Simulation summary

We ran PBE on a neutral F interstitial defect (F(i)) in Ge2Si7Sn in Cm, no. 8 (calculated in a cell of 30 atoms) and found that its largest shift of a host atom is 0.074 Å.
We ran PBEsol on a neutral Ge interstitial in SnGe3 in P3m1 (36-atom cell) (remark: doubtful: the cell, or its vacuum, may be too small for this result) and found that its largest shift of a host atom is 2.228 Å.
We ran PBEsol on a neutral P interstitial in GaAlP2 in P3m1 (36-atom cell) and found that its largest shift of a host atom is 1.265 Å.
When a neutral N interstitial defect (N(i)) in Cu3Au-type Ag3Au (calculated in a cell of 32 atoms) is calculated with PBE, the largest shift of a host atom is 0.138 Å.
When a neutral Ge self-interstitial (Ge(i)) in GeHf2 in I4/mcm, no. 140 (calculated in a cell of 24 atoms) is calculated with PBEsol, the largest shift of a host atom is 0.619 Å.
We ran PBE on a neutral Ge self-interstitial (Ge(i)) in GeSi in Pm, no. 6 (calculated in a cell of 32 atoms) and found that its largest shift of a host atom is 0.153 Å.
When a neutral B interstitial in Zr3CN2 in P-3m1 (24-atom cell) is calculated with PBEsol, the largest shift of a host atom is 0.459 Å.
We ran PBEsol on a neutral B self-interstitial (B(i)) in Al2BGaNP3 in Amm2, no. 38 (calculated in a cell of 32 atoms) and found that its largest shift of a host atom is 0.771 Å.
We ran PBEsol on a neutral H interstitial defect (H(i)) in Cl5K4Na in I4/m, no. 87 (calculated in a cell of 30 atoms) and found that its largest shift of a host atom is 0.024 Å.
We ran PBEsol on a neutral C interstitial defect (C(i)) in N6NbTi5 in C2/m, no. 12 (calculated in a cell of 36 atoms) and found that its largest shift of a host atom is 1.316 Å.
When a neutral Li interstitial defect (Li(i)) in Ga2SSe in P-3m1, no. 164 (calculated in a cell of 48 atoms) is calculated with PBE+D3(BJ), the largest shift of a host atom is 0.090 Å.
We ran PBE+D3(BJ) on a neutral Se self-interstitial (Se(i)) in Se2Si in Ibam, no. 72 (calculated in a cell of 48 atoms) and found that its largest shift of a host atom is 1.150 Å.
When a neutral Cd self-interstitial (Cd(i)) in Cd3HgSe8Zn4 in R3m, no. 160 (calculated in a cell of 32 atoms) is calculated with PBE, the largest shift of a host atom is 2.551 Å.
We ran PBE on a neutral H interstitial defect (H(i)) in MnNiO6Ti2 in R3, no. 146 (calculated in a cell of 40 atoms) and found that its largest shift of a host atom is 0.200 Å.
We ran LDA on a neutral O interstitial in AlSb in F-43m (32-atom cell) and found that its largest shift of a host atom is 0.701 Å.
We ran PBE on a neutral O self-interstitial (O(i)) in Bi2O2Se in I4/mmm, no. 139 (calculated in a cell of 25 atoms) and found that its largest shift of a host atom is 0.637 Å.